* chromium sulfide chloride (space group #74): r2SCAN+rVV10 formation energy -1.0 eV/atom
* Cs2LiAlF6 (space group Fm-3m): PBE0 formation energy -3.2 eV/atom
* Cs3NiO2(O2)2 (space group #74): r2SCAN+U formation energy -1.1 eV/atom
* NiPtTaTe2 (space group #62): r2SCAN+rVV10 formation energy -0.4 eV/atom
* SmZrF7 (space group P21): GGA-PBE formation energy -3.9 eV/atom
* bismuth oxyfluoride (space group #129): GGA-PBE formation energy -1.6 eV/atom
* Cs2PdBr5 (space group I4mm): HSEsol formation energy -1.2 eV/atom
* Ba3Nb2Tc2O12 (space group #123): r²SCAN formation energy -2.7 eV/atom
* BiTeF (space group #156): r2SCAN+rVV10 formation energy -1.2 eV/atom
* Tl2SnTe2 (space group Cm), no spin: r2SCAN+rVV10 formation energy -0.3 eV/atom
* BaNi4Ge4 (space group #87): r²SCAN formation energy -0.3 eV/atom
* FeRuIr (space group P2/m): r²SCAN formation energy -0.1 eV/atom
* K2HgO2 (space group #139): r²SCAN formation energy -1.2 eV/atom
* Li3WO3F3 (space group C2/m): r2SCAN+rVV10 formation energy -2.8 eV/atom
* CuMnF4 (space group #109): r2SCAN+U formation energy -2.4 eV/atom
* BaP2N4 (space group #40): r²SCAN formation energy -1.0 eV/atom
* FePtAu (space group #99): r²SCAN formation energy -0.2 eV/atom
* K3CoO2 (space group #136): GGA-PBE formation energy -1.0 eV/atom
* rubidium tetrachloromanganate(II) (space group #11): GGA-PBE formation energy -1.7 eV/atom
* CuB6S2 (space group #12), non-spin-polarized: GGA-PBE formation energy -0.1 eV/atom
* Sr12(O2)13 (space group #2): r²SCAN formation energy -2.0 eV/atom
* C15 ZrV2: GGA-PBEsol formation energy 0.0 eV/atom
* ordered GaSe0.5S0.5 (space group #160): r2SCAN+D4 formation energy -0.7 eV/atom
* KFe2P2 (space group #139): r2SCAN+rVV10 formation energy -0.5 eV/atom
* HgIn2Te4 (space group #12): r2SCAN+rVV10 formation energy -0.3 eV/atom
* CsCr2F6 (space group #12): PBE+U formation energy -3.1 eV/atom
* Y(CN2)I (space group P21/m): r2SCAN+rVV10 formation energy -1.1 eV/atom
* CsRuO4 (space group #62): r²SCAN formation energy -1.2 eV/atom
* Rb2Ag(CN)2 (space group #2): r²SCAN formation energy -0.1 eV/atom
* ZrPt (space group #8), non-spin-polarized: r²SCAN formation energy -1.2 eV/atom; vs experiment: ZrPt (Cmcm): formation enthalpy = -190 kJ/mol
* CsWOF5 (space group #44): r2SCAN+rVV10 formation energy -2.9 eV/atom
* BaPbTeO6 (space group #149): r²SCAN formation energy -1.6 eV/atom